Calculated properties

compound	system	functional	remark	result
clean In0.5Ga0.5As(110)	I atom (in H2ISi; bonded to Si) of reacted SiH2I2 (split into H2ISi (on As) and I (on In)), 0.69 nm⁻² coverage	r2SCAN ΔSCF on r2SCAN+rVV10 geometries	its lab check passed, but had no case like this; the alloy is an ordered stand-in; other products may be lower	core-level I 3d5/2 binding energy (from the vacuum level of the adsorbate-free surface, calibrated to one measured line) 625.31 eV
hydroxyl-terminated α-Al2O3(0001) at a bridging OH coverage of 15.3 nm⁻²	I atom (bonded to In; accepting 2 H bonds from O; one of 3 alike) of intact adsorbed InI3, 0.73 nm⁻² coverage	r2SCAN ΔSCF on r2SCAN+rVV10 geometries	its lab check passed, but had no case like this	core-level I 3d5/2 binding energy (from the vacuum level of the adsorbate-free surface, calibrated to one measured line) 623.25 eV
clean NiSi(010) slab (Miller indices referred to the Pnma cell with b shortest)	I atom (bonded to Si of the surface) of reacted HfI4 (split into HfI2 (on Ni and Si), I (on Ni) and I (on Si)), 0.89 nm⁻² coverage	RPBE ΔSCF on r2SCAN+rVV10 geometries	its lab check passed, but had no case like this; the thin slab distorts; the surface is metastable, as it has a lower form; other products may be lower	core-level I 3d5/2 binding energy (from the Fermi level, calibrated to one measured line) 619.28 eV
clean Pt(111) surface	I atom (bonded to 3 Pt of the surface; one of 2 alike) of reacted SiH2I2 (split into SiH (on Pt), H (on Pt) and 2 × I (on Pt)), 0.94 nm⁻² coverage	r2SCAN ΔSCF on r2SCAN+rVV10 geometries	its lab check passed, but had no case like this; other products may be lower	core-level I 3d5/2 binding energy (from the Fermi level, calibrated to one measured line) 619.56 eV
Si(100)-(2×1) with every dimer capped by one OH and one H, the OH groups aligned on one side of the row	I atom (bonded to Si of the surface; accepting an H bond from O) of reacted HI (split into I (on Si) and H (on Si)), 0.85 nm⁻² coverage	HSE06 ΔSCF on r2SCAN+rVV10 geometries	its lab check passed, but had no case like this; the surface is metastable, as it has a lower form; other products may be lower	core-level I 3d5/2 binding energy (from the vacuum level of the adsorbate-free surface, calibrated to one measured line) 624.27 eV
Ir(111), with a quarter layer of O in fcc hollows (2×2)	I atom (bonded to Ti) of intact adsorbed TiI4, coverage 0.98 per nm²	RPBE ΔSCF on r2SCAN+rVV10 geometries	its lab check passed, but had no case like this; at best metastable, as a reacted form is lower; a bond of the surface opens	core-level I 3d5/2 binding energy (from the Fermi level, calibrated to one measured line) 618.50 eV
bare GaN(10-10)	I atom (bonded to Ga of the surface) of reacted SiH2I2 (split into H2ISi (on Ga and N) and I (on Ga)), coverage 1.01 per nm²	r2SCAN ΔSCF on r2SCAN+rVV10 geometries	its lab check passed, but had no case like this; other products may be lower	core-level I 3d5/2 binding energy (from the vacuum level of the adsorbate-free surface, calibrated to one measured line) 624.48 eV
clean Cu(111) surface	I atom (in BI; bonded to B) of reacted BI3 (split into BI (on Cu) and 2 × I (on Cu)), 1.14 nm⁻² coverage	RPBE ΔSCF on r2SCAN+rVV10 geometries	its lab check passed, but had no case like this; other products may be lower	core-level I 3d5/2 binding energy (from the Fermi level, calibrated to one measured line) 619.67 eV
clean m-ZrO2(-111)	I atom (bonded to Hf, and to Zr of the surface; I-Hf 2.93 Å, I-surface Zr 3.20 Å) of intact adsorbed HfI4, 0.75 nm⁻² coverage	PBEsol ΔSCF on r2SCAN+rVV10 geometries	its lab check passed, but had no case like this	core-level I 3d5/2 binding energy (from the vacuum level of the adsorbate-free surface, calibrated to one measured line) 624.08 eV